Simulation summary

SnSi3 [P-4m2] was studied in r²SCAN+rVV10, where its E_f equals 0.12 eV per atom. Within r2SCAN, ilmenite cadmium metastannate [R-3] is found to have a net magnetization of 0.00 μ_B/atom. Within r2SCAN, Ti8AlC4 [P63/mmc] is found to have a weighted surface energy of the Wulff shape of 2.391 J m-2, a percentage of total facet area from the dominant form in the equilibrium morphology of 34 %, a Wulff shape flatness of 1.19, an elongation of the equilibrium morphology of 1, a sphericity Ψ of the equilibrium particle shape of 0.93 and a formation energy at a particle size of 5 nm of -0.491 eV per atom. Ba7MnTa16O48 [P-31m] was studied in r²SCANh (remark: the magnetic order is undecided), where its maximum local moment m_max equals 4.59 μ_B and its saturation magnetization equals 0.05 T. Within r2SCAN, the Y4C5 (110) surface [Pbam] is found to have a r²SCAN adsorption energy E_ads of molecularly adsorbed H2 of -0.24 eV. Within r²SCAN+rVV10, strontium orthostannate [P42/ncm] is found to have a net magnetization of 0.00 μ_B/atom. Ca4As2S [Fd-3m] was studied in r²SCAN+rVV10, where its calculated density equals 2.61 g/cm³, its formation energy ΔEcp relative to the most competing phases equals 160 meV per atom and its cohesive energy equals 4.12 eV per atom. Within HSE06, SrLaAlO4 [I4mm] is found to have a computed direct gap Eg^dir of 4.82 eV, a computed electronic band gap Eg with SOC included of 4.58 eV, a calculated density of 5.98 g/cm³ and a formation energy ΔEcp relative to the most competing phases of 7 meV per atom. When SrLaAlO4 (tetragonal, I4/mmm) is measured, the density is 5.93 g/cm³. Mg9In [P-6m2] was studied in r2SCAN, where its volume per atom equals 22.8 Å3/atom. Within r²SCAN+rVV10, CsK2BS3 [Pmmn] is found to have a volume per atom of 30.5 Å3/atom. Within r²SCAN+rVV10, the Pt2CuSn4 (10-14) surface [R-3m] is found to have a work function Φ of 4.48 eV. Within r2SCAN, La4Ag3Ga [P4/mmm] (species: CH4 H2) is found to have an energy liberated on incorporation of CH4 of 3.31 eV per molecule, a CH4 uptake by weight in the first reaction step of 0.90 %, an energy liberated on incorporation of H2 of 2.04 eV per molecule and a H2 uptake by weight in the first reaction step of 0.32 %. the Sr4Se3S (01-18) surface [R-3m] was studied in r²SCAN+rVV10, where its E_vac − E_VBM equals 4.72 eV. An interstitial Au atom in Al2Ge2O7 [C2/c] was studied in the study of a defect (r²SCAN, against HSE06's band edges, with one trapped carrier's self-interaction removed), where its formation energy of the defect with the Fermi level at mid-gap, under growth conditions that favour it equals 2.74 eV and its gold interstitial defect formation energy relative to the pure element, with the Fermi level at midgap equals 2.74 eV. Within r2SCAN, RbLuSe2 [R-3m] is found to have an elastic shear modulus of 26 GPa and an E of 65 GPa. the LuPt (100) surface [Pnma] was studied in r2SCAN, where its surface energy per unit area equals 1.51 J m-2. YCuAl [P-62m] was studied in r²SCAN, from the Fermi surface, where its mean intraband plasma frequency equals 3.83 eV. Within r2SCAN, Hf6Rh7Al16 [Fm-3m] is found to have a volume per atom of 15.7 Å3/atom. Within GW (G0W0@r²SCAN), diamond (carbon) (start: r²SCAN) is found to have a computed energy gap of 5.76 eV. In the lab, C (Fd-3m) shows a band gap of 5.45 eV (diamond). The (10-13) surface of Mn2Si [P63/mmc] was studied in r2SCAN (remark: perhaps lowered by a distortion), where its surface energy per unit area equals 1.68 J m-2. Cu2ZnSiTeS3 [Cm] was studied in r2SCAN, where its net magnetization equals 0.00 μ_B/atom. Within r2SCAN, NdGaSb2 [I-42d] is found to have a calculated density of 7.07 g/cm³, a formation energy ΔEcp relative to the most competing phases of 71 meV per atom and an electronic density of states at the Fermi level N(EF) of 0.23 per eV per atom. When NdGaSb2 (tetragonal, I41/amd) is measured, the density is 7.209 g/cm³ (single crystal, calculated from X-ray cell). The (310) surface of sulvanite-type Cu3TaS4 [P-43m] was studied in r2SCAN (remark: may be polar), where its surface energy per unit area equals 0.69 J m-2. the Na2SnSe3 (20-1) surface [Cc] was studied in r²SCAN+rVV10, where its surface energy per unit area equals 0.36 J m-2. Within HSE06, Al2SnTe [I-42d] is found to have a computed direct gap Eg^dir of 1.71 eV and a computed electronic band gap Eg with SOC included of 1.46 eV. Within r²SCAN+U, Ni4TiGeO8 [F-43m] is found to have a maximum local moment m_max of 1.69 μ_B, a saturation magnetization of 0.00 T and an E(lowest non-FM order) − E(FM) of -2 meV per magnetic atom. Ti6Rh7Ga16 [Fm-3m] was studied in r2SCAN, where its E_f equals -0.60 eV per atom. NbPd6Al [P4/mmm] was studied in r2SCAN, where its E_f equals -0.49 eV per atom. An interstitial Cl atom in Nb4N5 [I4/m] was studied in r2SCAN, where its binding energy of a single interstitial Cl atom equals -4.53 eV, its effective volume of one added chlorine atom equals 9.0 Å3 and its change in total magnetization of the cell upon insertion of one Cl atom equals 0.00 μ_B. Zn8ScTi7F48 [R-3] was studied in r²SCAN0, where its volume per atom equals 13.1 Å3/atom. Within HSE06, BaY2CoO5 [Pnma] is found to have a computed energy gap of 3.91 eV. cobalt triantimonide [Im-3] was studied in r²SCAN+rVV10, where its net magnetization equals 0.00 μ_B/atom.